DFT results

Q: What does PBEsol (partly with r²SCAN force constants) + T-matrix give for an O substitutional on C (OC) in 4H-silicon carbide (space group P63mc) (4H host, spin-1/2 defect on the hexagonal carbon lattice site, net charge +1) (remark: not checked against measurements; the defect's scattering is probably a little low; a charged defect's resonance can depend on the cell's size; leaves out scattering by the defect's spin or reorientation; from a small supercell, whose images affect the defect strongly)?
A: The lowest-lying phonon scattering resonance frequency, phase-shift derived, sharp or broad is 5.4 THz.

Task: estimate the r²SCAN + T-matrix result for the As vacancy in ZB gallium arsenide (in the q = +3 charge state) (remark: not checked against measurements; the defect's scattering is probably a little low; a charged defect's resonance can depend on the cell's size; a lower structure may have been missed; this charge state may not be the stable one).
Answer: lowest-lying phonon scattering resonance frequency, phase-shift derived, sharp or broad 3.5 THz

Task: estimate the HSE06 (partly with r²SCAN force constants) + T-matrix result for a P interstitial (P_i) in sapphire (alumina) (in the q = -1 charge state) (remark: not checked against measurements; the defect's scattering is probably a little low; a charged defect's resonance can depend on the cell's size).
Answer: lowest-lying phonon scattering resonance frequency, phase-shift derived, sharp or broad 4.0 THz

Task: estimate the HSE06 (partly with r²SCAN force constants) + T-matrix result for substitutional I (IGe) in diamond-cubic germanium (in the q = +1 charge state) (remark: not checked against measurements; rough, as its electronic state depends on the k-points; the force constants are rough).
Answer: lowest-lying phonon scattering resonance frequency, phase-shift derived, sharp or broad 1.5 THz

Q: What does r²SCAN + T-matrix give for a Sr substitutional on Zn (SrZn) in indium gallium zinc oxide (ZnInGaO4) (space group R3m) (ordered approximant, zero net defect charge) (remark: not checked against measurements; the real, disordered material conducts heat much less well)?
A: The lowest-lying phonon scattering resonance frequency, phase-shift derived, sharp or broad is 2.1 THz.

Task: estimate the r²SCAN + T-matrix result for Mn on Mg's site in MgO (space group Fm-3m) (neutral, 5 unpaired electrons) (remark: not checked against measurements; leaves out scattering by the defect's spin or reorientation).
Answer: lowest-lying phonon scattering resonance frequency, phase-shift derived, sharp or broad 6.2 THz

Task: estimate the r²SCAN + T-matrix result for a Si substitutional on Hf (SiHf) in baddeleyite-type hafnium oxide (in the q = -2 charge state) (remark: not checked against measurements; the defect's scattering is probably a little low; a charged defect's resonance can depend on the cell's size; the host's anharmonic force constants fit less well than usual).
Answer: lowest-lying phonon scattering resonance frequency, phase-shift derived, sharp or broad 4.4 THz

Q: What does r²SCAN + T-matrix give for Co on B's site in BN (space group F-43m) (charge -1, 3 unpaired electrons) (remark: not checked against measurements; the defect's scattering is probably a little low; a charged defect's resonance can depend on the cell's size; leaves out scattering by the defect's spin or reorientation)?
A: The lowest-lying phonon scattering resonance frequency, phase-shift derived, sharp or broad is 7.3 THz.